Simulation summary

Q: What does r²SCAN give for silicon-doped c-BN (F-43m) (Si on 6.25% of N sites, 5.3×10²¹ Si atoms per cm³) (periodically repeated neutral impurity with -43m point symmetry, at the pure host's r2SCAN lattice constants, SOC not included) (remark: not checked against measurements; another form is close in energy, and other methods may prefer it; its carriers are neither clearly free nor bound; the valence band edge is ill-defined)?
A: The theoretical majority-channel Si p gap-level centroid, E − E_VBM is 1.15 eV, the theoretical bottom of the majority-spin Si p level in the gap above the valence band edge is 0.87 eV, the theoretical majority-spin Si p gap-level top, E − E_VBM is 1.44 eV, the filling fraction of the majority-spin Si p impurity level within the gap is 100 % and the localisation on Si of the majority-spin Si p defect level in the gap is 27 %.